Calculated properties

amorphous Ta24Ti36N40 (a-Ta24Ti36N40), amorphized by a melt-quench cycle by PBEsol (remark: a learned potential made the glass) -> typical distance from Ta to the nearest Ta 2.82 Å, typical distance from Ta to the nearest Ti 2.78 Å, typical distance from Ta to the nearest N 2.08 Å, typical distance from Ti to the nearest Ti 2.75 Å, typical distance from Ti to the nearest N 2.01 Å, typical distance from N to the nearest N 2.72 Å